{"formula": "GaCuCaSr", "sg": "Amm2", "xc": "r²SCAN", "elastic constant (C11) [GPa]": 56.2, "elastic constant (C12) [GPa]": 27.0, "elastic constant (C13) [GPa]": 29.7, "elastic constant (C22) [GPa]": 50.7, "elastic constant (C23) [GPa]": 25.0, "elastic constant (C33) [GPa]": 51.2}
{"formula": "Fe4O5F3", "sg": "P1", "xc": "r2SCAN+U", "elastic constant (C45) [GPa]": -1.2, "elastic constant (C46) [GPa]": -3.6, "elastic constant (C56) [GPa]": -1.3}
{"formula": "PdMgY2", "sg": "P4/mmm", "xc": "r²SCAN", "elastic constant (C11) [GPa]": 110, "elastic constant (C12) [GPa]": 46.2, "elastic constant (C13) [GPa]": 45.8, "elastic constant (C33) [GPa]": 60.2, "elastic constant (C44) [GPa]": 30.9, "elastic constant (C66) [GPa]": 33.5}
{"formula": "Sm2Fe17N3", "sg": "R-3m", "xc": "r²SCAN", "elastic constant (C11) [GPa]": 257, "elastic constant (C12) [GPa]": 92.7, "elastic constant (C13) [GPa]": 93.4, "elastic constant (C33) [GPa]": 319, "elastic constant (C44) [GPa]": 85.1, "elastic constant (C14) [GPa]": -0.3}
{"formula": "Ti2AuZn2", "sg": "P4/mbm", "xc": "r²SCAN", "elastic constant (C11) [GPa]": 228, "elastic constant (C12) [GPa]": 66.9, "elastic constant (C13) [GPa]": 104, "elastic constant (C33) [GPa]": 139, "elastic constant (C44) [GPa]": 104, "elastic constant (C66) [GPa]": 81.5}
{"formula": "Ga2V2Zr", "sg": "I4/mmm", "xc": "r²SCAN", "elastic constant (C11) [GPa]": 140, "elastic constant (C12) [GPa]": 142, "elastic constant (C13) [GPa]": 72.1, "elastic constant (C33) [GPa]": 256, "elastic constant (C44) [GPa]": 105, "elastic constant (C66) [GPa]": 113}
{"formula": "Cu4LaP3", "sg": "P4/mmm", "xc": "r²SCAN", "elastic constant (C11) [GPa]": 209, "elastic constant (C12) [GPa]": 48.0, "elastic constant (C13) [GPa]": 86.2, "elastic constant (C33) [GPa]": 131, "elastic constant (C44) [GPa]": 43.1, "elastic constant (C66) [GPa]": 44.5}
{"formula": "YbMgGa4", "sg": "P-6m2", "xc": "r²SCAN", "elastic constant (C11) [GPa]": 122, "elastic constant (C12) [GPa]": 63.0, "elastic constant (C13) [GPa]": 32.0, "elastic constant (C33) [GPa]": 101, "elastic constant (C44) [GPa]": 51.6}
{"formula": "BaSrIr2", "sg": "Amm2", "xc": "r²SCAN", "elastic constant (C11) [GPa]": 181, "elastic constant (C12) [GPa]": 30.2, "elastic constant (C13) [GPa]": 43.2, "elastic constant (C22) [GPa]": 84.9, "elastic constant (C23) [GPa]": 38.7, "elastic constant (C33) [GPa]": 60.4}
{"formula": "Ag4Mg", "sg": "C2/m", "xc": "r²SCAN", "elastic constant (C11) [GPa]": 148, "elastic constant (C12) [GPa]": 57.3, "elastic constant (C13) [GPa]": 66.8, "elastic constant (C22) [GPa]": 121, "elastic constant (C23) [GPa]": 78.9, "elastic constant (C33) [GPa]": 127}
{"formula": "Pu2PaCs3S6", "sg": "C2/m", "xc": "r2SCAN+rVV10", "elastic constant (C44) [GPa]": 24.9, "elastic constant (C55) [GPa]": 25.4, "elastic constant (C66) [GPa]": 25.8, "elastic constant (C15) [GPa]": -13.2, "elastic constant (C25) [GPa]": 12.8, "elastic constant (C35) [GPa]": 0.1}
{"formula": "Pd4Pt5Cu", "sg": "P4/mmm", "xc": "r²SCAN", "elastic constant (C11) [GPa]": 342, "elastic constant (C12) [GPa]": 149, "elastic constant (C13) [GPa]": 191, "elastic constant (C33) [GPa]": 266, "elastic constant (C44) [GPa]": 80.1, "elastic constant (C66) [GPa]": 38.1}
{"formula": "Mo5Ti2", "sg": "R-3m", "xc": "r²SCAN", "elastic constant (C11) [GPa]": 307, "elastic constant (C12) [GPa]": 174, "elastic constant (C13) [GPa]": 176, "elastic constant (C33) [GPa]": 315, "elastic constant (C44) [GPa]": 96.8, "elastic constant (C14) [GPa]": -29.2}
{"formula": "Y6P5", "sg": "C2/m", "xc": "r²SCAN", "elastic constant (C44) [GPa]": 64.7, "elastic constant (C55) [GPa]": 65.5, "elastic constant (C66) [GPa]": 53.8, "elastic constant (C15) [GPa]": -14.9, "elastic constant (C25) [GPa]": 15.1, "elastic constant (C35) [GPa]": 0.1}
{"formula": "Fe3CrTi4", "sg": "P4/mmm", "xc": "r²SCAN", "elastic constant (C11) [GPa]": 364, "elastic constant (C12) [GPa]": 79.7, "elastic constant (C13) [GPa]": 97.4, "elastic constant (C33) [GPa]": 324, "elastic constant (C44) [GPa]": 86.5, "elastic constant (C66) [GPa]": 80.1}
{"formula": "scandium thiophosphate (ScPS4)", "sg": "P2_1/c", "xc": "r2SCAN+rVV10", "elastic constant (C44) [GPa]": 18.3, "elastic constant (C55) [GPa]": 24.7, "elastic constant (C66) [GPa]": 10.4, "elastic constant (C15) [GPa]": -10.4, "elastic constant (C25) [GPa]": -4.2, "elastic constant (C35) [GPa]": -20.7}
{"formula": "Ga4Pt3IrLa2", "sg": "P-4m2", "xc": "r²SCAN", "elastic constant (C11) [GPa]": 172, "elastic constant (C12) [GPa]": 116, "elastic constant (C13) [GPa]": 115, "elastic constant (C33) [GPa]": 171, "elastic constant (C44) [GPa]": 47.5, "elastic constant (C66) [GPa]": 32.8}
{"formula": "Sn3Au2Ca", "sg": "C2/m", "xc": "r²SCAN", "elastic constant (C11) [GPa]": 101, "elastic constant (C12) [GPa]": 48.3, "elastic constant (C13) [GPa]": 39.7, "elastic constant (C22) [GPa]": 89.1, "elastic constant (C23) [GPa]": 53.3, "elastic constant (C33) [GPa]": 78.2}
{"formula": "Sn3GeS4", "sg": "Pm", "xc": "r2SCAN+rVV10", "elastic constant (C46) [GPa]": 1.8}
{"formula": "CuCa2BaF8", "sg": "P-1", "xc": "r²SCAN", "elastic constant (C24) [GPa]": -21.1, "elastic constant (C25) [GPa]": 0.5, "elastic constant (C26) [GPa]": -1.1, "elastic constant (C34) [GPa]": -14.0, "elastic constant (C35) [GPa]": 6.1, "elastic constant (C36) [GPa]": 5.5}
{"formula": "Ga2YGe2", "sg": "P-3m1", "xc": "r²SCAN", "elastic constant (C11) [GPa]": 110, "elastic constant (C12) [GPa]": 66.2, "elastic constant (C13) [GPa]": 47.8, "elastic constant (C33) [GPa]": 112, "elastic constant (C44) [GPa]": 53.7, "elastic constant (C14) [GPa]": 11.4}
{"formula": "C19H12CoN4O4", "sg": "Cc", "xc": "r2SCAN+rVV10", "elastic constant (C11) [GPa]": 105, "elastic constant (C12) [GPa]": 12.0, "elastic constant (C13) [GPa]": 0.3, "elastic constant (C22) [GPa]": 50.9, "elastic constant (C23) [GPa]": 11.4, "elastic constant (C33) [GPa]": 19.5}
{"formula": "RbEuSe2O8", "sg": "C2/m", "xc": "r²SCAN", "elastic constant (C46) [GPa]": -2.9}
{"formula": "ZrCu2SeS2", "sg": "C2/m", "xc": "r²SCAN", "elastic constant (C44) [GPa]": 15.4, "elastic constant (C55) [GPa]": 23.2, "elastic constant (C66) [GPa]": 20.4, "elastic constant (C15) [GPa]": 20.0, "elastic constant (C25) [GPa]": 10.3, "elastic constant (C35) [GPa]": 11.8}
{"formula": "olivine-type SnMn2Se4", "xc": "r2SCAN+rVV10", "elastic constant (C44) [GPa]": 18.4, "elastic constant (C55) [GPa]": 18.1, "elastic constant (C66) [GPa]": 21.5}
{"formula": "GaCo2Y6", "sg": "Immm", "xc": "r²SCAN", "elastic constant (C44) [GPa]": 32.7, "elastic constant (C55) [GPa]": 30.7, "elastic constant (C66) [GPa]": 28.4}
{"formula": "Cs2SiTe2S", "sg": "C2/m", "xc": "r2SCAN+rVV10", "elastic constant (C46) [GPa]": -0.9}
{"formula": "ErS", "sg": "Fm-3m", "xc": "r²SCAN", "elastic constant (C11) [GPa]": 270, "elastic constant (C12) [GPa]": 29.7, "elastic constant (C44) [GPa]": 25.7}
{"formula": "Mn2ZrC2", "sg": "P-3m1", "xc": "r²SCAN", "elastic constant (C11) [GPa]": 359, "elastic constant (C12) [GPa]": 158, "elastic constant (C13) [GPa]": 159, "elastic constant (C33) [GPa]": 394, "elastic constant (C44) [GPa]": 175, "elastic constant (C14) [GPa]": -7.6}
{"formula": "Cu3Mg5", "sg": "P4/mmm", "xc": "r²SCAN", "elastic constant (C11) [GPa]": 98.9, "elastic constant (C12) [GPa]": 43.2, "elastic constant (C13) [GPa]": 49.0, "elastic constant (C33) [GPa]": 71.0, "elastic constant (C44) [GPa]": 64.1, "elastic constant (C66) [GPa]": 58.1}
{"formula": "Ni2NbB4", "sg": "Immm", "xc": "r²SCAN", "elastic constant (C44) [GPa]": 103, "elastic constant (C55) [GPa]": 94.9, "elastic constant (C66) [GPa]": 161}
{"formula": "Ga2PtRhLa", "sg": "P4/nmm", "xc": "r²SCAN", "elastic constant (C11) [GPa]": 181, "elastic constant (C12) [GPa]": 104, "elastic constant (C13) [GPa]": 103, "elastic constant (C33) [GPa]": 178, "elastic constant (C44) [GPa]": 35.1, "elastic constant (C66) [GPa]": 32.5}